Calculated properties

formula; space group; system; functional; remark; result; observed
PdNi2Au3Sn6; P-3m1, no. 164; -; HSE06; -; mean density of states in a window of roughly ±0.4 eV centred on E_F 0.333 states/eV per atom; -
Sc2NiAl; -; (110) surface slab, about 9 Å thick, with Mg for the outermost Al; PBEsol; -; "average nearest-neighbour interatomic distance 2.653 angstrom; height difference Δz between the highest and lowest atoms 7.337 angstrom; substituent–host nearest-neighbor distance in the film 2.955 angstrom"; -
BeZn2S3; Imm2; -; r2SCAN+D3(BJ)-ATM; -; heat of formation -1.10 eV atom⁻¹; -
L12 PdCu3; -; -; r2SCAN+SOC; -; "mean density of states in a window of roughly ±0.2 eV centred on E_F 0.360 states/eV per atom; mean Fermi speed 7.290 10⁵ m/s"; -
CoPtNi3Al3; P4mm, no. 99; -; LDA; -; mean density of states in a window of roughly ±0.2 eV centred on E_F 0.586 states/eV per atom; -
InGa5N2As4; Pm, no. 6; -; PBEsol+D3(BJ); -; calculated energy gap between occupied and unoccupied states 0.000 eV; -
MgCu2SiSe3Te(010) slab; Cm, no. 8; 16.3 Å film; LDA; doubtful: it includes the strain energy of another functional's geometry; E_surf 0.74 J m-2; -
Zr6FeCo5(010) slab; Cmmm, no. 65; 6.7 Å film; HSE06; -; "mean density of states in a window of roughly ±0.2 eV centred on E_F 0.597 states/eV per atom; DOS spin polarization near E_F -19.86 %; largest single-site spin moment (m_max) 2.335 μB"; -
Ti2Pt3Zn2(0001) slab; R-3m, no. 166; 13.2 Å film; r2SCAN+SOC; -; mean density of states in a window of roughly ±0.2 eV centred on E_F 0.435 states/eV per atom; -
Rb2PdBr4Cl2(101) slab; I4/mmm, no. 139; 17.6 Å film; PBEsol; -; E_surf 0.08 J m-2; -
Ca2Pd6As3; P31m, no. 157; Sc atom occupying a Ca lattice site, 1 in 6; r²SCAN; -; substitution energy E_sub 0.45 eV; -
La5Ga2(001) slab; C2/c, no. 15; 13.0 Å film; mBEEF; -; workfunction 3.12 eV; -
Sc5Ru4Ga; P4/mmm, no. 123; -; MACE-MPA-0 (machine-learned potential); -; heat of formation -0.60 eV atom⁻¹; -
rock-salt InSe; Fm-3m, no. 225; -; optB88-vdW; -; mean density of states in a window of roughly ±0.4 eV centred on E_F 0.463 states/eV per atom; -
CuSbS2(001) slab; C2/c, no. 15; 10.6 Å film; PBEsol; -; VBM depth below vacuum 4.87 eV; CuSbS2 (phase not stated): ionisation energy 4.98 eV (surface cleaned in vacuo, thermally treated, XPS)
ZrSe2Br2; C2/m, no. 12; Te atom occupying a Br lattice site, 1 in 12; r2SCAN+D3(BJ); -; "total spin magnetic moment of the cell 1 μB; largest single-site spin moment (m_max) 0.524 μB"; -
Ni2In2Bi; P3m1, no. 156; Ag atom occupying a Bi lattice site, 1 in 6; r2SCAN+SOC; doubtful: it includes the strain energy of another functional's geometry; substitution energy E_sub -0.84 eV; -
Ir2Co2PbGeO12; P31m, no. 157; -; r²SCAN; -; average volume per atom 10.4 Å3/atom; -
Ni5AlSe2; -; neutral Se-on-Ni antisite (10-fold site) in a sheet, 32-atom cell, from the pure elements; r²SCAN; -; defect formation enthalpy ΔH_f 1.89 eV; -
ScSnGe2; Cmcm, no. 63; -; LDA; -; mean density of states in a window of roughly ±0.4 eV centred on E_F 0.512 states/eV per atom; -
Te2As2S; R-3m, no. 166; -; PET-OMat-S+D3(BJ) (machine-learned potential); -; minimum optical phonon frequency ω_min at the Γ point (imaginary modes negative) 50.54 1/cm; -
Sr2Ga2Al; C2/m; (010) surface, 6.9 Å film; WC; -; workfunction 2.35 eV; -
SrNiSn3; I4mm, no. 107; Ca atom occupying a Sr lattice site, 1 in 5; PBEsol; -; mean density of states in a window of roughly ±0.4 eV centred on E_F 0.352 states/eV per atom; -
double perovskite Ca2MnWO6; -; -; PBEsol; not the ground state; calculated energy gap between occupied and unoccupied states 0.054 eV; -
Li4IrO5(001) slab; I4/m, no. 87; 7.8 Å film; r²SCAN; -; workfunction 4.79 eV; -
ZnWO4; P21/c; (010) surface, 9.3 Å film; HSE06; -; "average nearest-neighbour interatomic distance 1.822 angstrom; extent of the slab's atomic coordinates along the surface normal 9.653 angstrom; shortest interatomic distance 1.750 angstrom"; -
Ba2CaIn2Sb4; C2/m, no. 12; neutral Ba vacancy, 36-atom cell; HSE12s; -; mean density of states in a window of roughly ±0.4 eV centred on E_F 0.162 states/eV per atom; -
PbHfO3(010) slab; P2_1/m, no. 11; 6.9 Å film; PBEsol; -; E_surf 0.83 J m-2; -
Pd2Pt2Ni4Si3Ge; Pm; -; r²SCAN; -; heat of formation -0.60 eV atom⁻¹; -
SrCa2MgAu4; R-3m, no. 166; -; PET-OMAD-S (machine-learned potential); without LO-TO splitting; maximum zone-center phonon frequency (no LO-TO splitting) 236 1/cm; -
BiSb5Se9; P31m, no. 157; -; BLYP+D3; -; m_e* 0.16 m_0; -
Cu5AlZnGa; Fmm2, no. 42; -; r²SCAN; -; mean density of states in a window of roughly ±0.4 eV centred on E_F 0.213 states/eV per atom; -